First-principles data

VSn2S6 (R-3) by DFT (LDA) => density of states within about 0.2 eV of the Fermi level 0.420 states/eV per atom
Mg2Pd2In3 (C2/m, monoclinic) by SCAN+rVV10 => density of states within about 0.2 eV of the Fermi level 0.261 states/eV per atom
Hf2Fe3Sn (P63/mmc), (10-10) surface, 8.8 Å film by DFT-r2SCAN => density of states within about 0.2 eV of the Fermi level 0.614 states/eV per atom, spin polarisation near the Fermi level -3.81 %, largest spin moment on one atom 2.833 μB
RhNi (I41/amd) by DFT (LDA) => density of states within about 0.2 eV of the Fermi level 1.595 states/eV per atom, mean Fermi velocity 2.598 10⁵ m/s
RuIr (P-3m1), (10-10) surface, 4.7 Å film by WC => density of states within about 0.2 eV of the Fermi level 1.104 states/eV per atom
Y5ScCu4 (P4/mmm), (110) surface, 9.7 Å film by DFT-PBEsol => density of states within about 0.2 eV of the Fermi level 1.100 states/eV per atom
L21 ErAg2In(110) surface, film thickness 4.9 Å by DFT-r2SCAN => density of states within about 0.2 eV of the Fermi level 1.048 states/eV per atom, spin polarisation near the Fermi level -62.78 %, largest spin moment on one atom 2.629 μB
Au5Zn2 (C2/c), (001) surface, 11.0 Å film by DFT-r2SCAN => density of states within about 0.2 eV of the Fermi level 0.277 states/eV per atom
Sr3PdCu(100) surface (P2_1/m, monoclinic), film thickness 14.1 Å by DFT (LDA) => density of states within about 0.2 eV of the Fermi level 0.470 states/eV per atom
Pd6CuZn2(100) surface (Fmmm, orthorhombic), film thickness 6.0 Å by DFT-HSE06 => density of states within about 0.2 eV of the Fermi level 0.235 states/eV per atom
Fe5PtPd3Ni(110) surface (P4mm, tetragonal), film thickness 5.6 Å by DFT-r2SCAN => density of states within about 0.2 eV of the Fermi level 0.637 states/eV per atom, spin polarisation near the Fermi level -56.66 %, largest spin moment on one atom 3.467 μB
TiCo3(10-10) surface (P6_3/mmc, hexagonal), film thickness 10.9 Å by DFT-r2SCAN (remark: doubtful) => density of states within about 0.2 eV of the Fermi level 0.887 states/eV per atom, spin polarisation near the Fermi level -59.59 %, largest spin moment on one atom 1.788 μB
Ti2NbGe6 (C222, orthorhombic) by HSEsol => density of states within about 0.2 eV of the Fermi level 0.275 states/eV per atom
HfNb2Sb (Cmcm) by DFT-HSE06 => density of states within about 0.2 eV of the Fermi level 0.441 states/eV per atom
Sr2CuO2ClI(100) surface (I4mm, tetragonal), film thickness 7.9 Å by DFT-PBEsol => density of states within about 0.2 eV of the Fermi level 0.223 states/eV per atom
Nb8Pd, (001)-oriented film, ~14 Å thick ({110} of the parent cubic lattice) by DFT-HSE06 => density of states within about 0.2 eV of the Fermi level 0.849 states/eV per atom
Y3RuAl3Sn2 (P-62m), (10-10) surface, 6.2 Å film by vdW-DF2 => density of states within about 0.2 eV of the Fermi level 0.940 states/eV per atom
CoAgAl (I4mm, tetragonal) by HSE03 => density of states within about 0.2 eV of the Fermi level 0.317 states/eV per atom, mean Fermi velocity 6.756 10⁵ m/s
Mg2Sc2Zr(101) surface (I4/mmm, tetragonal), film thickness 9.5 Å by DFT-r2SCAN => density of states within about 0.2 eV of the Fermi level 0.910 states/eV per atom
Rb3As2(110) surface (C2/c, monoclinic), film thickness 18.9 Å by DFT-r2SCAN => density of states within about 0.2 eV of the Fermi level 0.989 states/eV per atom
Ti5Rh4Pt(101) surface (P4/mmm, tetragonal), film thickness 11.4 Å by DFT-r2SCAN => density of states within about 0.2 eV of the Fermi level 0.929 states/eV per atom
Mg3Pd(11-20) surface (P6_3/mmc, hexagonal), film thickness 11.5 Å by DFT-PBEsol (remark: doubtful) => density of states within about 0.2 eV of the Fermi level 0.528 states/eV per atom
fluorite-type PtAl2 (Fm-3m, cubic) by DFT-r2SCAN => density of states within about 0.2 eV of the Fermi level 0.379 states/eV per atom, mean Fermi velocity 10.34 10⁵ m/s
NiAg8 (I4/mmm) by DFT-HSE06 => density of states within about 0.2 eV of the Fermi level 0.247 states/eV per atom